DFT results

Ba1 I6 Sr1 Tl2 (space group R3) | r²SCAN | second-order elastic constant C44 5.26 GPa | Poisson's ratio (Voigt–Reuss–Hill average) 0.392 | polycrystalline longitudinal sound velocity 2.052 km s⁻¹ | transverse wave speed cT in a polycrystalline solid 0.866 km s⁻¹ | Debye temperature from elastic wave velocities 79.02 K
Mo2 Nb2 V3 (space group R-3m), (10-11) facet, d_slab = 11.2 Å | GGA-PBEsol | specific surface energy 3.1 J/m²
L21 HfPd2Sn, (110) facet, d_slab = 4.6 Å | GGA-PBEsol (remark: doubtful: this method may have relaxed the cell to another structure than the given one) | workfunction 4.4 eV
cesium auride oxide (space group P63/mmc), (10-10) facet, d_slab = 6.7 Å | HSE | conduction band minimum below the vacuum level 1.2 eV
C1 Hf3 Ni1 (space group Cmcm) | r²SCAN | a 3.282 Å | b 11.13 Å | unit-cell edge length c 8.775 Å | density 12.56 g/cc | mean NN distance 2.348 Å | average distance from C to its 6 nearest neighbors 2.285 Å
CsAcTe2 (space group R-3m) | r²SCAN | a 4.908 Å | unit-cell edge length c 26.88 Å
cesium sodium bismuth chloride (space group Fm-3m), neutral vacant Cs site, 30-atom supercell | r²SCAN | average outward displacement of the defect's nearest neighbors 0.100 Å | greatest distance moved by any host atom 0.161 Å
C1 Hf2 N2 Nb1 (space group I4mm), (110) facet, d_slab = 11.2 Å | HSE (remark: doubtful: it includes the strain energy of another functional's geometry) | specific surface energy 1.5 J/m²
CaZn2GaAl (space group I-4m2), (100) surface, 6.1 Å film | GGA-PBEsol | workfunction 3.8 eV
Ba2CuZnO4 (space group P4/mmm), neutral O vacancy (5-fold site), 32-atom cell, from the pure elements | r²SCAN | ΔEf 3.6 eV
NbWMo2C2 (space group P21), (001) surface, 18.2 Å film | r²SCAN+D3(BJ) | near-Fermi-level density of states (DOS, window half-width ≈ 0.2 eV) 0.578 states/eV per atom
Zr2MoGe2 (space group P4/mbm), (100) surface, 6.8 Å film | HISS+SOC | workfunction 3.9 eV